Simulation summary

Si(100)-(2×1), with one Cl on each dimer atom, etch step (*Ge)SiCl3 + Cl(g) → *Ge• + SiCl4(g) (Cl• breaking the last Si-Ge back bond, from the Si side; once the site has reacted with 2 Cl2; Ge in place of three of the site's Si neighbours), 1.18 nm² cell | r²SCAN+rVV10 (remark: includes the strain of a crowded layer; other bonds change too; without the halogen atom's spin-orbit coupling) | zero-point correction to the reaction energy (from the separated reactants to the separated products): 0.02 eV